Computed values

We ran r2SCAN on Ga6N3P2As (P3m1) (-2.4% (0001) biaxial strain) and found that its density of electronic states g(E) within roughly 0.4 eV on either side of the Fermi level is 0.065 states/eV per atom, its energy difference ΔE with respect to the unstrained lattice is 14.62 meV/atom and its mean biaxial stress (tension positive) is -6.243 GPa. When molybdenum diboride (P63/mmc) is calculated with PBEsol, the density of electronic states g(E) within roughly 0.4 eV on either side of the Fermi level is 0.282 states/eV per atom. We ran PW91 on NbTi3O8 (niobium titanium oxide) (Pmm2) (-2.4% (010) biaxial strain) (remark: doubtful) and found that its density of electronic states g(E) within roughly 0.4 eV on either side of the Fermi level is 0.324 states/eV per atom. When YNi4B (P6/mmm) (+1.5% uniaxial strain along [11-20]) is calculated with r2SCAN, the density of electronic states g(E) within roughly 0.4 eV on either side of the Fermi level is 0.535 states/eV per atom. When ordered TaS0.25Se1.75 (P3m1) is calculated with PBE+D3(BJ) (remark: doubtful), the density of electronic states g(E) within roughly 0.4 eV on either side of the Fermi level is 0.638 states/eV per atom. When W4As3Te2I3 (Pm) (on the lattice of W4As3Te2Br3) is calculated with r2SCAN+rVV10, the density of electronic states g(E) within roughly 0.4 eV on either side of the Fermi level is 0.458 states/eV per atom. We ran PBEsol on HfZrTa3NbC6 (Cm) (under uniaxial strain of +1.5% in the [001] direction) and found that its density of electronic states g(E) within roughly 0.4 eV on either side of the Fermi level is 0.302 states/eV per atom, its energy difference ΔE with respect to the unstrained lattice is 3.697 meV/atom and its axial stress under uniaxial loading (tensile positive) is 7.130 GPa. We ran LDA on elemental iron (I4/mmm) (remark: doubtful) and found that its density of electronic states g(E) within roughly 0.4 eV on either side of the Fermi level is 1.559 states/eV per atom and its largest atomic spin magnetic moment is 0.001 μB. Experimentally, Fe (γ (fcc), Fm-3m) has an ordered moment of 0.7 μB (for Fe, approximate, metastable γ-Fe at low temperature). We ran r2SCAN on CoAgNi (P3m1) (-2.25% uniaxial strain along [0001]) (remark: doubtful) and found that its density of electronic states g(E) within roughly 0.4 eV on either side of the Fermi level is 0.929 states/eV per atom and its largest atomic spin magnetic moment is 1.960 μB. We ran PBE on ordered W0.5Mo0.5O2 (P2/c) (using the WTiO4 cell parameters) and found that its density of electronic states g(E) within roughly 0.4 eV on either side of the Fermi level is 0.394 states/eV per atom. When HfZrTi2N4 (Fmmm) is calculated with PBE, the density of electronic states g(E) within roughly 0.4 eV on either side of the Fermi level is 0.427 states/eV per atom and the configurational energy (I-4m2 ordering taken as zero) is 7.510 meV/atom. We ran PBE+D3(BJ) on W2Zr2S3Se5 (P3m1) and found that its density of electronic states g(E) within roughly 0.4 eV on either side of the Fermi level is 0.222 states/eV per atom. We ran PBEsol on ordered AlP0.5Sb0.5 (P3m1) (using the Al2PAs cell parameters) and found that its density of electronic states g(E) within roughly 0.4 eV on either side of the Fermi level is 0.076 states/eV per atom. We ran rev-vdW-DF2 on Nb4AlTe8 (niobium aluminum telluride) (F-43m) (-3% (111) biaxial strain) and found that its density of electronic states g(E) within roughly 0.4 eV on either side of the Fermi level is 0.478 states/eV per atom. When MnAu (Pm-3m) (-0.5% uniaxial strain along [001]) is calculated with PBE, the density of electronic states g(E) within roughly 0.4 eV on either side of the Fermi level is 0.582 states/eV per atom, the largest atomic spin magnetic moment is 3.923 μB, the energy difference ΔE with respect to the unstrained lattice is 0.018 meV/atom and the axial stress under uniaxial loading (tensile positive) is -0.090 GPa. Experiment gives unstrained MnAu (CsCl type, tetragonally distorted at room temperature, P4/mmm) an ordered moment of 4.6 μB (for Mn, extrapolated to 0 K). When CsSb2Se6 (Fd-3m) (at 3 GPa) is calculated with PBE, the density of electronic states g(E) within roughly 0.4 eV on either side of the Fermi level is 0.481 states/eV per atom.